Simulation summary

DFT (PBEsol) run on Pt4Ni2Ge3 (Amm2), -0.5% uniaxial strain along [001] finished: maximum first-shell bond length around germanium = 2.704 Å, mean ε_trans = 0.271 %
r2SCAN meta-GGA run on SnGe₃Te₄ (C2/m), -2.4% strain applied along the [100] axis finished: maximum first-shell bond length around germanium = 3.084 Å, mean ε_trans = 0.689 %
r2SCAN meta-GGA run on Zn₂SiGeP₄ (Pc), +3.6% (010) biaxial strain finished: maximum first-shell bond length around germanium = 2.408 Å, ε_⊥ (normal to the (010) plane) = -1.722 %
DFT (PBEsol) run on GeSi2O6 (C222), at 12 GPa finished: maximum first-shell bond length around germanium = 1.710 Å, volume change = -9.811 %
DFT-LDA run on Pt₂Pd₂GeSi₃ (Pm), -1.5% (001) biaxial strain finished: maximum first-shell bond length around germanium = 2.810 Å, ε_⊥ (normal to the (001) plane) = 1.718 %
DFT (PBE) run on NbIrGe (Pnma), -0.75% (001) biaxial strain finished: maximum first-shell bond length around germanium = 2.812 Å, ε_⊥ (normal to the (001) plane) = 0.624 %
DFT (PBEsol) run on GeSi₉ (Cm), +1% strain applied along the [010] axis finished: maximum first-shell bond length around germanium = 2.399 Å, mean ε_trans = -0.223 %
DFT (PBEsol) run on Ta₂NbGe₃Si₃ (C2), +1% strain applied along the [100] axis finished: maximum first-shell bond length around germanium = 2.865 Å, mean ε_trans = -0.172 %